Simulation summary

When the (101) surface of ZrFe$_{2}$Si$_{2}$ (I4/mmm) (top layer Si, then Fe) is calculated with r²SCAN, the local magnetic moment of the topmost Fe atoms is 2.60 Bohr magnetons.

When the (103) surface of Ca3Fe2O5Cl2 (I4/mmm) (ending in half a plane of Ca over Cl) is calculated with r2SCAN+U+rVV10, the local magnetic moment of the topmost Fe atoms is 3.68 Bohr magnetons.